Computed values

amorphous InGaZnO4 (cooled at 3 K/ps), O atom (bonded to 1 In, 1 Ga and 1 Zn at 1.83 to 2.06 Å), defect-free, quenched sample 3 | r2SCAN with semicore states (remark: such values missed their lab check; a learned potential made the glass) | ¹⁷O QCC (C_Q) 4.83 MHz